DFT results

Compound	Space group	Method	Remark	Result
Ge2Ir2Sr	I4/mmm	PBEsol+SOC	-	ρa(300 K) 26 μΩ cm; electrical resistivity along the c axis at 300 K 13 μΩ cm
Pt2RbSe3	R-3m	HSE06+SOC	-	carrier concentration n = p in the undoped material at 900 K 1.5e+16 cm^-3
BaUO4	Pbcm	r²SCAN	-	specific heat at constant volume at 298 K 0.283 J/g·K
Al3O14Si2Sr3Ta	P321	r²SCAN	signs depend on the cell's orientation	clamped-ion electro-optic coefficient r11 0.35 pm/V; clamped-ion electro-optic coefficient r41 0.00 pm/V